| formula | case | method | C Bader charge (ground state) [e] | C Bader charge (core-hole state, incl. hole charge) [e] | ΔN_Bader of the adsorbate (core-hole state minus ground state, overestimates charge transfer) | range of initial-state C 1s core-level shifts among like atoms (max − min) [eV] |
|---|---|---|---|---|---|---|
| low-cristobalite SiO2 (101) facet terminated by single silanols at 4.9/nm² | C atom (in a molecule with no bond to the surface; bonded to 3 F and C; one of 2 alike) of intact adsorbed hexafluoroacetylacetone (enol), surface concentration Γ = 0.61 nm⁻² | r2SCAN on r2SCAN+rVV10 geometries | 1.88 | 0.92 | 0.05 | 0.23 |